Simulation summary

1. tetragonal (P42/nmc) Hf0.5Zr0.5O2 with Sr on 6.25% of the cation sites and compensating vacancies on 3.12% of the O sites, clamped to the polar phase's (001) plane at +2% biaxial strain, in its own lowest orientation, one quasi-random Hf15Zr15Sr2O62 cell: r²SCAN+rVV10 (remark: the tetragonal cell is distorted, and is tetragonal only on average) mean Bader charge of Sr 1.61 e, mean Bader charge of Hf 2.72 e, mean Bader charge of Zr 2.69 e, mean Bader charge of O -1.36 e
2. strontium-doped tetragonal Hf0.25Zr0.75O2 (space group P42/nmc) with Sr on 6.25% of its cation sites and compensating vacancies on 3.12% of its O sites, zero stress, one Zr23Hf7Sr2O62 special quasirandom structure (SQS): r²SCAN+rVV10 (remark: the tetragonal cell is distorted, and is tetragonal only on average; nearer to cubic than to tetragonal) mean Bader charge of Sr 1.61 e, mean Bader charge of Zr 2.69 e, mean Bader charge of Hf 2.72 e, mean Bader charge of O -1.36 e
3. polar orthorhombic (Pca21) ZrO2 with Sr on 6.25% of the cation sites and W on 6.25% of the cation sites, stress-free, one quasi-random Zr28Sr2W2O64 cell: r²SCAN+rVV10 mean Bader charge of Sr 1.59 e, mean Bader charge of Zr 2.69 e, mean Bader charge of W 3.13 e, mean Bader charge of O -1.32 e